First-principles data

Compound	Symmetry	System	Theory	Remark	Result
bismuth bromide	C2/m	nanosheet, 2 layers	DFT-LDA	-	electron affinity 4.27 eV
LuCu5	F-43m	Zn substituting for Cu (6-fold site), 1 in 20	rev-vdW-DF2	doubtful: it includes the strain energy of another functional's geometry	substitution energy -0.15 eV
AlPN2	-	sheet	DFT (PBE)	-	ionization energy 5.98 eV
Ge₇Si₅	P1	neutral vacancy on the Ge sublattice (site 2 of 7), 24-atom cell	vdW-DF	-	theoretical gap between filled and empty levels 0.000 eV
Ge₂Sb₄Se₃Te₅	Cm	-	r²SCAN+rVV10	-	lattice constant a 27.42 Å; lattice constant b 4.154 Å; lattice constant c 7.185 Å; density 6.139 g/cm³; mean distance to the nearest neighbour 2.896 Å; β of the conventional cell 94.95 °
HgZnSeTe	R3m	(11-20) surface, 4.3 Å film	revPBE	-	ionization energy 5.31 eV
MgCdSSe(11-20) surface	P3m1	10.4 Å film	r2SCAN meta-GGA	-	surface energy 0.43 J/m²
Si₈C₇Ge	Pm	B dopant on a C site (site 7 of 7), 14.3% B	DFT (PBEsol)	doubtful	density of states within about 0.4 eV of the Fermi level 0.053 states/eV per atom
1T-titanium disulfide	-	neutral vacancy on the S sublattice, under +3% of biaxial strain in the (0001) plane, 27-atom cell	GFN1-xTB (tight binding)	doubtful: it relaxed to a cell whose proportions differ from the given one's by over 8%	density of states within about 0.4 eV of the Fermi level 0.642 states/eV per atom
MoPt2-type VNi₂(010) surface	-	7.0 Å film	r2SCAN meta-GGA	-	work function 4.51 eV
niobium	-	Mo at a substitutional site, 1 in 32	PET-OMAD-S (machine-learned potential)	-	substitution energy -0.25 eV
WMoTeS3	-	sheet	DFT (PBEsol)	doubtful	electron affinity 4.72 eV
SnGeSiN₄	Cc	-	r²SCANh	-	theoretical widest gap near the Fermi level 2.850 eV; theoretical gap between filled and empty levels 2.850 eV
YAl2N3	Cmc21	-	DFT (PBE)	-	theoretical widest gap near the Fermi level 2.284 eV; theoretical gap between filled and empty levels 2.284 eV
Sn₂GeSe₆	C2/m	-	PBE+D3(BJ)	-	lattice constant a 13.66 Å; lattice constant b 3.767 Å; lattice constant c 8.876 Å; density 5.878 g/cm³; mean distance to the nearest neighbour 2.651 Å; β of the conventional cell 104.2 °
Mg₃SSeTe(11-20) surface	P3m1	6.4 Å film	DFT (PBEsol)	-	mean distance to the nearest neighbour 2.496 Å; distance between the film's outermost nuclei 5.015 Å; shortest distance between two atoms 2.365 Å